Simulation summary

crystal  space group  method  remark  effective mass of electrons [mₑ]
NaAgS  F-43m  GGA-PBEsol  doubtful: the gap is so narrow that the bands may be inverted  0.06
AgCdAsS4  No. 82  mBJ  -  0.39
MgZn2SSe2  No. 36  r2SCAN+SOC  -  0.18
CsRbCd2As2  No. 99  MGGAC  -  0.27
Sc2CdO4  No. 160  GGA-PBEsol  -  0.45
Ba2Ga2Al2Se5S3  No. 1  r2SCAN+D4  -  0.36
Mg3SnSe4  No. 121  GGA-PBEsol  doubtful  0.57
Li2HgSiSe4  No. 121  HSE  -  0.19
Cd2Si2P3As  No. 5  r2SCAN+D4  -  0.34
Sr3CaO4  No. 215  r²SCAN  -  0.42
Mg4SnS3Se2  No. 44  r²SCAN  -  0.35
NaScSeTe  No. 24  GGA-PBEsol  -  1.65
PbMgSnSe3  No. 44  r²SCAN  -  0.21
GaAlS2Se  No. 8  HSE  -  0.26
In2Ga3N5  No. 119  GGA-PBEsol  -  0.07
Ag2InAlS2Se2  No. 5  r²SCAN  -  0.16
Bi3SbS3Te3  No. 6  rVV10  -  0.22
RbKNa2MgZn3P4  No. 8  GGA-PBEsol  -  0.13
YAuTe2  No. 166  GGA-PBEsol  -  0.25
Ba4AsBr5  No. 71  mTASK  -  0.59
BeHg3S4  No. 215  r²SCAN  -  0.11
ScAgSSe  No. 160  LAK  -  0.76
AlB4N5  I-4  GFN1-xTB (tight binding)  -  1.96
magnesium metagermanate  No. 11  r2SCAN+D3(BJ)  -  0.39
TiSi3C4  Amm2  GLLB-SC  doubtful  0.60
ZnHfN2  I-42d  LDA  -  0.59
Pb4SSe2Te  C2/m  r²SCAN  doubtful  0.16
MgBeZn2O4  P3m1  GGA-PBEsol  -  0.30
GaBP2  P-4m2  r²SCAN  -  0.26
BePb3S4  I-42m  HLE17  -  1.05
Pb2Sn2CdTe5  No. 156  r²SCAN  doubtful  0.19
ScIn4N5  I-4m2  LDA  -  0.09